DFT results

We ran rev-vdW-DF2 on NbTi (#65) (remark: doubtful: it includes the strain energy of another functional's geometry) and found that its energy per atom referenced to the P3m1 structure is -127.4 meV atom⁻¹.
We ran GGA-PBE on CuAu-I ordered InGaAs2 (P-4m2) and found that its energy per atom referenced to the P3m1 structure is -19.16 meV atom⁻¹.
When 4H-carborundum (relaxed from P63mc polymorph 1) is calculated with GGA-PBEsol, the energy per atom referenced to the P3m1 structure is -0.56 meV atom⁻¹.
When Al2PAs (R3m) is calculated with GGA-PBE (remark: doubtful: it includes the strain energy of another functional's geometry), the energy per atom referenced to the P3m1 structure is -0.76 meV atom⁻¹.